HSE06 hybrid DFT gives the W-vacancy pair (W(Hf)–Va(O)) in monoclinic HfO2 (charge +1, spin 1/2, on the O site with 4 Hf at a mean 2.20 Å, about C1 symmetry, nucleus: Hf with 6 O at 2.03 to 2.25 Å, 3.38 Å from the atom with the most spin) (remark: hardly checked against measurements for such a metal; the isotropic part lacks core polarization) a principal ¹⁷⁷Hf hyperfine value (smallest in size) of -7.08 MHz, a principal ¹⁷⁷Hf hyperfine value (middle in size) of -7.83 MHz and a principal ¹⁷⁷Hf hyperfine value (largest in size) of -11.4 MHz.